Simulation summary

TiSb₂O₆F₂ [P3̄, No. 147] by rVV10 → B0 28 GPa
Li₄AgNI₂ [Immm, No. 71] by PET-MAD-S 1.6 (machine-learned potential) → B0 28 GPa
La-Zr-Co compound LaZrCo₂ [P4/mmm, No. 123] by PBEsol → B0 113 GPa
RbVOBr₄ [C2, No. 5] by PET-OMat-S (machine-learned potential) (remark: doubtful: it relaxed to a cell whose proportions differ from the given one's by over 8%) → B0 5 GPa
Zn4SSeTe2 [Amm2] by PET-OMat-S (machine-learned potential) → B0 51 GPa
LiTiPtAl [F-43m] by MACE-MPA-0 (machine-learned potential) → B0 149 GPa
Pd-Co-Ni compound Pd₂CoNi [C2/m, No. 12] by SevenNet-l3i5 (machine-learned potential) → B0 171 GPa
Cs₃K₃Br₂ClI₃ [Cm, No. 8] by PET-OMAD-S (machine-learned potential) → B0 12 GPa
Al-La-Zn compound Al₂LaZn₃ [P6/mmm, No. 191] by PBEsol → B0 77 GPa
Mg2Pd [I4/mcm] by SevenNet-l3i5 (machine-learned potential) → B0 59 GPa
GeSi₂ [I4̄m2, No. 119] by PBEsol → B0 86 GPa
Nb₃Ir₂NiZnAl₂ [Amm2, No. 38] by PBEsol → B0 210 GPa
zinc nickel antimonide ZnNi₂Sb [Fm3̄m, No. 225] by PBEsol → B0 150 GPa
InGaAsBi [I2₁2₁2₁, No. 24] by PBEsol → B0 48 GPa
barium lead tin fluoride BaPbSn₂F₈ [Imm2, No. 44] by r2SCAN → B0 38 GPa
Li₂MgBr₂Cl₂ [Cmmm, No. 65] by PBEsol → B0 25 GPa
hafnium zirconium tin carbide HfZrSnC [P3̄m1, No. 164] by PBEsol → B0 144 GPa
TiSn3S8 [P2/m] by rVV10 → B0 37 GPa
CoNi2Fe3 [C2/m] by r2SCAN (remark: doubtful: it relaxed to a cell whose proportions differ from the given one's by over 8%) → B0 183 GPa
Ba4Mg2Sb3As [Cm] by PET-MAD-S 1.6 (machine-learned potential) → B0 33 GPa
Ga₂Al₂PBi₃ [Amm2, No. 38] by PET-OMat-S (machine-learned potential) → B0 43 GPa
HgCd4SSe4 [R3m] by Stillinger-Weber (force field) → B0 55 GPa
KCaClBr₂ [Cmcm, No. 63] by LDA → B0 28 GPa
GeSnO₄ [Cmmm, No. 65] by PBEsol → B0 210 GPa
Ca-Y-Pd-Al compound CaYPd₄Al₂ [P6̄m2, No. 187] by PBEsol → B0 86 GPa
Li9Bi2Sb [Immm] by PET-OMAD-S (machine-learned potential) → B0 29 GPa
V-Cr compound V₃Cr [P4/mmm, No. 123] by PET-OMat-S (machine-learned potential) → B0 185 GPa
titanium hafnium carbide Ti₂HfC [P6₃/mmc, No. 194] by PBEsol → B0 139 GPa
Sc-Ni-Zn compound Sc₃Ni₂Zn [P4/mmm, No. 123] by HSE06 → B0 97 GPa
Ca-Cu-Sn compound CaCu₂Sn₂ [C2/m, No. 12] by PBEsol → B0 70 GPa
In2AlN2As [P3m1] by PBEsol → B0 101 GPa
AlBNAs [R3m, No. 160] by PET-OMAD-S (machine-learned potential) → B0 147 GPa